Calculated properties

GaN0.978Sb0.022 (F-43m), random alloy by DFT (r2SCAN) → mean nearest neighbour distances (Ga–N) 1.96 Å, mean nearest neighbour distances (Ga–Sb) 2.38 Å
Ca2Sr2IrO6 (R-3c), random alloy by DFT (r2SCAN) → mean nearest neighbour distances (Ca–O) 2.52 Å, mean nearest neighbour distances (Sr–O) 2.58 Å
Zr₀.₅Th₀.₅Ge₂ (Cmcm), random solid solution by DFT (r2SCAN) → mean nearest neighbour distances (Zr–Ge) 2.99 Å, mean nearest neighbour distances (Th–Ge) 3.09 Å
Si0.967Ta0.033C (F-43m), random alloy by DFT (r2SCAN) → mean nearest neighbour distances (Si–C) 1.89 Å, mean nearest neighbour distances (Ta–C) 2.03 Å
InGaSe (In fraction 0.5) (P6̄m2), random solid solution by r²SCAN+rVV10 → mean nearest neighbour distances (In–In) 2.76 Å, mean nearest neighbour distances (In–Ga) 2.61 Å, mean nearest neighbour distances (In–Se) 2.64 Å, mean nearest neighbour distances (Ga–Ga) 2.46 Å, mean nearest neighbour distances (Ga–Se) 2.47 Å
CaMo₀.₂₅Mn₀.₇₅O₃ (Pnma), random solid solution by r²SCAN+U → mean nearest neighbour distances (Mo–O) 1.92 Å, mean nearest neighbour distances (Mn–O) 1.98 Å
Sn0.762W0.238S2 (P-3m1), random alloy by r²SCAN+rVV10 → mean nearest neighbour distances (Sn–S) 2.58 Å, mean nearest neighbour distances (W–S) 2.45 Å
Sr4Ir0.5Rh0.5O6 (R-3c), random alloy by DFT (r2SCAN) → mean nearest neighbour distances (Ir–O) 2.02 Å, mean nearest neighbour distances (Rh–O) 2.09 Å
Zr0.95Ce0.05O2 (P21/c), random alloy by DFT (r2SCAN) → mean nearest neighbour distances (Zr–O) 2.17 Å, mean nearest neighbour distances (Ce–O) 2.27 Å
Gd₀.₇₅Ca₀.₂₅TiO₃ (Pnma), random solid solution by r²SCAN+U → mean nearest neighbour distances (Gd–O) 2.47 Å, mean nearest neighbour distances (Ca–O) 2.51 Å
Ti₀.₅Hf₀.₅Si₂ (Cmcm), random solid solution by DFT (r2SCAN) → mean nearest neighbour distances (Ti–Si) 2.70 Å, mean nearest neighbour distances (Hf–Si) 2.75 Å
Zn₀.₉₃₈Ni₀.₀₆₂O (P6₃mc), random solid solution by DFT (r2SCAN) → mean nearest neighbour distances (Zn–O) 1.97 Å, mean nearest neighbour distances (Ni–O) 1.97 Å
CuIn₀.₂₃₃Rh₀.₇₆₇O₂ (R3̄m), random solid solution by DFT (r2SCAN) → mean nearest neighbour distances (In–O) 2.16 Å, mean nearest neighbour distances (Rh–O) 2.06 Å
MnPt₀.₅Ir₀.₅ (P4/mmm), random solid solution by DFT (r2SCAN) → mean nearest neighbour distances (Mn–Pt) 2.69 Å, mean nearest neighbour distances (Mn–Ir) 2.68 Å, mean nearest neighbour distances (Pt–Pt) 2.79 Å, mean nearest neighbour distances (Pt–Ir) 2.79 Å, mean nearest neighbour distances (Ir–Ir) 2.76 Å
BaMo0.75Nb0.25O3 (P4/mmm), random alloy by r²SCAN+U → mean nearest neighbour distances (Mo–O) 2.07 Å, mean nearest neighbour distances (Nb–O) 2.00 Å
V₀.₂₅Mo₀.₇₅P₄ (C2/c), random solid solution by DFT (r2SCAN) → mean nearest neighbour distances (V–P) 2.42 Å, mean nearest neighbour distances (Mo–P) 2.44 Å